{"formula": "D024 HfPt3", "sg": "P6_3/mmc", "xc": "r2SCAN", "phonon free energy at 50 K [meV atom⁻¹]": 22, "phonon free energy at 100 K [meV atom⁻¹]": 17, "phonon free energy at 200 K [meV atom⁻¹]": -7, "phonon free energy at 298 K [meV atom⁻¹]": -43, "phonon free energy at 600 K [meV atom⁻¹]": -197, "phonon free energy at 1000 K [meV atom⁻¹]": -461}
{"formula": "GeIrSe", "sg": "P21", "xc": "r2SCAN", "phonon free energy at 50 K [meV atom⁻¹]": 34, "phonon free energy at 100 K [meV atom⁻¹]": 32, "phonon free energy at 200 K [meV atom⁻¹]": 16, "phonon free energy at 298 K [meV atom⁻¹]": -10, "phonon free energy at 600 K [meV atom⁻¹]": -134, "phonon free energy at 1000 K [meV atom⁻¹]": -357}
{"formula": "CaCrSi4O10", "sg": "P4/ncc", "xc": "r2SCAN+U", "phonon free energy at 50 K [meV atom⁻¹]": 93, "phonon free energy at 100 K [meV atom⁻¹]": 92, "phonon free energy at 200 K [meV atom⁻¹]": 84, "phonon free energy at 298 K [meV atom⁻¹]": 70, "phonon free energy at 600 K [meV atom⁻¹]": -2, "phonon free energy at 1000 K [meV atom⁻¹]": -150}
{"formula": "CsHoZnSe3", "sg": "Cmcm", "xc": "r2SCAN+rVV10", "phonon free energy at 50 K [meV atom⁻¹]": 21, "phonon free energy at 100 K [meV atom⁻¹]": 15, "phonon free energy at 200 K [meV atom⁻¹]": -12, "phonon free energy at 298 K [meV atom⁻¹]": -51, "phonon free energy at 600 K [meV atom⁻¹]": -212, "phonon free energy at 1000 K [meV atom⁻¹]": -487}
{"formula": "rock salt BaO", "xc": "r2SCAN", "phonon free energy at 50 K [meV atom⁻¹]": 29, "phonon free energy at 100 K [meV atom⁻¹]": 24, "phonon free energy at 200 K [meV atom⁻¹]": 2, "phonon free energy at 298 K [meV atom⁻¹]": -30, "phonon free energy at 600 K [meV atom⁻¹]": -173, "phonon free energy at 1000 K [meV atom⁻¹]": -422}
{"formula": "CdSe", "sg": "P63/m", "xc": "r2SCAN+rVV10", "phonon free energy at 50 K [meV atom⁻¹]": 20, "phonon free energy at 100 K [meV atom⁻¹]": 12, "phonon free energy at 200 K [meV atom⁻¹]": -18, "phonon free energy at 298 K [meV atom⁻¹]": -60, "phonon free energy at 600 K [meV atom⁻¹]": -231, "phonon free energy at 1000 K [meV atom⁻¹]": -518}
{"formula": "Zn7P10", "sg": "Fdd2", "xc": "r2SCAN", "phonon free energy at 50 K [meV atom⁻¹]": 43, "phonon free energy at 100 K [meV atom⁻¹]": 40, "phonon free energy at 200 K [meV atom⁻¹]": 25, "phonon free energy at 298 K [meV atom⁻¹]": 0.0, "phonon free energy at 600 K [meV atom⁻¹]": -117, "phonon free energy at 1000 K [meV atom⁻¹]": -330}
{"formula": "BiCrSbO6", "sg": "P4_2nm", "xc": "r2SCAN+U", "phonon free energy at 50 K [meV atom⁻¹]": 65, "phonon free energy at 100 K [meV atom⁻¹]": 63, "phonon free energy at 200 K [meV atom⁻¹]": 55, "phonon free energy at 298 K [meV atom⁻¹]": 38, "phonon free energy at 600 K [meV atom⁻¹]": -48, "phonon free energy at 1000 K [meV atom⁻¹]": -218}
{"formula": "K2NiF6", "sg": "Fm-3m", "xc": "r2SCAN+U", "phonon free energy at 50 K [meV atom⁻¹]": 52, "phonon free energy at 100 K [meV atom⁻¹]": 49, "phonon free energy at 200 K [meV atom⁻¹]": 34, "phonon free energy at 298 K [meV atom⁻¹]": 11, "phonon free energy at 600 K [meV atom⁻¹]": -99, "phonon free energy at 1000 K [meV atom⁻¹]": -301}
{"formula": "ordered Sr0.75Ca0.25O", "sg": "Cmmm", "xc": "r2SCAN", "phonon free energy at 50 K [meV atom⁻¹]": 44, "phonon free energy at 100 K [meV atom⁻¹]": 42, "phonon free energy at 200 K [meV atom⁻¹]": 29, "phonon free energy at 298 K [meV atom⁻¹]": 7, "phonon free energy at 600 K [meV atom⁻¹]": -102, "phonon free energy at 1000 K [meV atom⁻¹]": -305}
{"formula": "ordered FrBr0.75Cl0.25", "sg": "Pm-3m", "xc": "r2SCAN+rVV10", "phonon free energy at 50 K [meV atom⁻¹]": 6, "phonon free energy at 100 K [meV atom⁻¹]": -8, "phonon free energy at 200 K [meV atom⁻¹]": -52, "phonon free energy at 298 K [meV atom⁻¹]": -109, "phonon free energy at 600 K [meV atom⁻¹]": -329, "phonon free energy at 1000 K [meV atom⁻¹]": -680}
{"formula": "ordered MgSe0.5S0.5", "sg": "P3m1", "xc": "r2SCAN", "phonon free energy at 50 K [meV atom⁻¹]": 40, "phonon free energy at 100 K [meV atom⁻¹]": 37, "phonon free energy at 200 K [meV atom⁻¹]": 22, "phonon free energy at 298 K [meV atom⁻¹]": -3, "phonon free energy at 600 K [meV atom⁻¹]": -122, "phonon free energy at 1000 K [meV atom⁻¹]": -337}
{"formula": "SrMg2S3", "sg": "P-3m1", "xc": "r2SCAN", "phonon free energy at 50 K [meV atom⁻¹]": 37, "phonon free energy at 100 K [meV atom⁻¹]": 34, "phonon free energy at 200 K [meV atom⁻¹]": 20, "phonon free energy at 298 K [meV atom⁻¹]": -5, "phonon free energy at 600 K [meV atom⁻¹]": -124, "phonon free energy at 1000 K [meV atom⁻¹]": -341}
{"formula": "Tl6SBr4", "sg": "P4/mnc", "xc": "r2SCAN+rVV10", "phonon free energy at 50 K [meV atom⁻¹]": 9, "phonon free energy at 100 K [meV atom⁻¹]": -3, "phonon free energy at 200 K [meV atom⁻¹]": -45, "phonon free energy at 298 K [meV atom⁻¹]": -98, "phonon free energy at 600 K [meV atom⁻¹]": -307, "phonon free energy at 1000 K [meV atom⁻¹]": -643}
{"formula": "ilmenite-type KSbO3", "xc": "r2SCAN", "phonon free energy at 50 K [meV atom⁻¹]": 64, "phonon free energy at 100 K [meV atom⁻¹]": 63, "phonon free energy at 200 K [meV atom⁻¹]": 52, "phonon free energy at 298 K [meV atom⁻¹]": 34, "phonon free energy at 600 K [meV atom⁻¹]": -57, "phonon free energy at 1000 K [meV atom⁻¹]": -233}
{"formula": "trigonal Mg3Bi2", "xc": "r2SCAN+rVV10", "phonon free energy at 50 K [meV atom⁻¹]": 24, "phonon free energy at 100 K [meV atom⁻¹]": 17, "phonon free energy at 200 K [meV atom⁻¹]": -9, "phonon free energy at 298 K [meV atom⁻¹]": -46, "phonon free energy at 600 K [meV atom⁻¹]": -204, "phonon free energy at 1000 K [meV atom⁻¹]": -473}
{"formula": "CsTl2MnCl5", "sg": "I4/mcm", "xc": "r2SCAN+U+rVV10", "phonon free energy at 50 K [meV atom⁻¹]": 18, "phonon free energy at 100 K [meV atom⁻¹]": 9, "phonon free energy at 200 K [meV atom⁻¹]": -24, "phonon free energy at 298 K [meV atom⁻¹]": -68, "phonon free energy at 600 K [meV atom⁻¹]": -248, "phonon free energy at 1000 K [meV atom⁻¹]": -546}
{"formula": "MoB3", "sg": "R-3m", "xc": "r2SCAN", "phonon free energy at 50 K [meV atom⁻¹]": 103, "phonon free energy at 100 K [meV atom⁻¹]": 103, "phonon free energy at 200 K [meV atom⁻¹]": 99, "phonon free energy at 298 K [meV atom⁻¹]": 91, "phonon free energy at 600 K [meV atom⁻¹]": 37, "phonon free energy at 1000 K [meV atom⁻¹]": -84}
{"formula": "Rb2CoSe2", "sg": "Ibam", "xc": "r2SCAN+rVV10", "phonon free energy at 50 K [meV atom⁻¹]": 19, "phonon free energy at 100 K [meV atom⁻¹]": 12, "phonon free energy at 200 K [meV atom⁻¹]": -17, "phonon free energy at 298 K [meV atom⁻¹]": -58, "phonon free energy at 600 K [meV atom⁻¹]": -227, "phonon free energy at 1000 K [meV atom⁻¹]": -512}
{"formula": "Ca2Ge", "sg": "Pnma", "xc": "r2SCAN", "phonon free energy at 50 K [meV atom⁻¹]": 26, "phonon free energy at 100 K [meV atom⁻¹]": 22, "phonon free energy at 200 K [meV atom⁻¹]": 1, "phonon free energy at 298 K [meV atom⁻¹]": -32, "phonon free energy at 600 K [meV atom⁻¹]": -175, "phonon free energy at 1000 K [meV atom⁻¹]": -425}
{"formula": "MgNiFe4O8", "sg": "C2/m", "xc": "r2SCAN+U", "phonon free energy at 50 K [meV atom⁻¹]": 69, "phonon free energy at 100 K [meV atom⁻¹]": 68, "phonon free energy at 200 K [meV atom⁻¹]": 62, "phonon free energy at 298 K [meV atom⁻¹]": 48, "phonon free energy at 600 K [meV atom⁻¹]": -29, "phonon free energy at 1000 K [meV atom⁻¹]": -186}
{"formula": "CrGeSe3", "sg": "R-3", "xc": "r2SCAN+rVV10", "phonon free energy at 50 K [meV atom⁻¹]": 32, "phonon free energy at 100 K [meV atom⁻¹]": 29, "phonon free energy at 200 K [meV atom⁻¹]": 10, "phonon free energy at 298 K [meV atom⁻¹]": -19, "phonon free energy at 600 K [meV atom⁻¹]": -151, "phonon free energy at 1000 K [meV atom⁻¹]": -385}
{"formula": "BaGeTeO6", "sg": "P-31c", "xc": "r2SCAN", "phonon free energy at 50 K [meV atom⁻¹]": 71, "phonon free energy at 100 K [meV atom⁻¹]": 70, "phonon free energy at 200 K [meV atom⁻¹]": 60, "phonon free energy at 298 K [meV atom⁻¹]": 44, "phonon free energy at 600 K [meV atom⁻¹]": -41, "phonon free energy at 1000 K [meV atom⁻¹]": -208}
{"formula": "Magnéli phase V4O7", "xc": "r2SCAN+U", "phonon free energy at 50 K [meV atom⁻¹]": 72, "phonon free energy at 100 K [meV atom⁻¹]": 71, "phonon free energy at 200 K [meV atom⁻¹]": 65, "phonon free energy at 298 K [meV atom⁻¹]": 53, "phonon free energy at 600 K [meV atom⁻¹]": -21, "phonon free energy at 1000 K [meV atom⁻¹]": -174}
{"formula": "Gd3NiAlS7", "sg": "P6_3", "xc": "r2SCAN", "phonon free energy at 50 K [meV atom⁻¹]": 38, "phonon free energy at 100 K [meV atom⁻¹]": 35, "phonon free energy at 200 K [meV atom⁻¹]": 18, "phonon free energy at 298 K [meV atom⁻¹]": -8, "phonon free energy at 600 K [meV atom⁻¹]": -131, "phonon free energy at 1000 K [meV atom⁻¹]": -352}
{"formula": "BaPr2In2O7", "sg": "P42/mnm", "xc": "r2SCAN", "phonon free energy at 50 K [meV atom⁻¹]": 51, "phonon free energy at 100 K [meV atom⁻¹]": 48, "phonon free energy at 200 K [meV atom⁻¹]": 35, "phonon free energy at 298 K [meV atom⁻¹]": 13, "phonon free energy at 600 K [meV atom⁻¹]": -93, "phonon free energy at 1000 K [meV atom⁻¹]": -291}
{"formula": "AuTaS2", "sg": "P-6m2", "xc": "r2SCAN", "phonon free energy at 50 K [meV atom⁻¹]": 42, "phonon free energy at 100 K [meV atom⁻¹]": 38, "phonon free energy at 200 K [meV atom⁻¹]": 20, "phonon free energy at 298 K [meV atom⁻¹]": -7, "phonon free energy at 600 K [meV atom⁻¹]": -131, "phonon free energy at 1000 K [meV atom⁻¹]": -354}
{"formula": "ordered BaI1.5Br0.5", "sg": "C2/m", "xc": "r2SCAN+rVV10", "phonon free energy at 50 K [meV atom⁻¹]": 11, "phonon free energy at 100 K [meV atom⁻¹]": 0.0, "phonon free energy at 200 K [meV atom⁻¹]": -37, "phonon free energy at 298 K [meV atom⁻¹]": -87, "phonon free energy at 600 K [meV atom⁻¹]": -284, "phonon free energy at 1000 K [meV atom⁻¹]": -606}
{"formula": "SrGeN2", "sg": "C2/c", "xc": "r2SCAN", "phonon free energy at 50 K [meV atom⁻¹]": 66, "phonon free energy at 100 K [meV atom⁻¹]": 64, "phonon free energy at 200 K [meV atom⁻¹]": 53, "phonon free energy at 298 K [meV atom⁻¹]": 35, "phonon free energy at 600 K [meV atom⁻¹]": -55, "phonon free energy at 1000 K [meV atom⁻¹]": -231}
{"formula": "Sr5Sb3F", "sg": "I4/mcm", "xc": "r2SCAN+rVV10", "phonon free energy at 50 K [meV atom⁻¹]": 20, "phonon free energy at 100 K [meV atom⁻¹]": 14, "phonon free energy at 200 K [meV atom⁻¹]": -14, "phonon free energy at 298 K [meV atom⁻¹]": -53, "phonon free energy at 600 K [meV atom⁻¹]": -218, "phonon free energy at 1000 K [meV atom⁻¹]": -495}
{"formula": "BaP15", "sg": "P-1", "xc": "r2SCAN+rVV10", "phonon free energy at 50 K [meV atom⁻¹]": 49, "phonon free energy at 100 K [meV atom⁻¹]": 46, "phonon free energy at 200 K [meV atom⁻¹]": 33, "phonon free energy at 298 K [meV atom⁻¹]": 10, "phonon free energy at 600 K [meV atom⁻¹]": -97, "phonon free energy at 1000 K [meV atom⁻¹]": -298}
{"formula": "tysonite LaF3", "sg": "P-3c1", "xc": "r2SCAN", "phonon free energy at 50 K [meV atom⁻¹]": 43, "phonon free energy at 100 K [meV atom⁻¹]": 40, "phonon free energy at 200 K [meV atom⁻¹]": 26, "phonon free energy at 298 K [meV atom⁻¹]": 3, "phonon free energy at 600 K [meV atom⁻¹]": -111, "phonon free energy at 1000 K [meV atom⁻¹]": -319}